First-principles data

A complex of a Nb-for-Hf substitution and a vacant O site (Nb_Hf–Va_O) in baddeleyite-type HfO2 (charge -2, spin 1/2, on the O site with 4 Hf at a mean 2.20 Å, about C1 symmetry, nucleus: Hf with 6 O at 2.07 to 2.26 Å, 3.14 Å from the atom with the most spin) was studied in r2SCAN on HSE06 geometries (remark: hardly checked against measurements for such a metal; the isotropic part lacks core polarization), where its isotropic ¹⁷⁷Hf hyperfine coupling a equals -34.7 MHz and its axial ¹⁷⁷Hf hyperfine coupling b (A∥ = a + 2b) equals -1.28 MHz.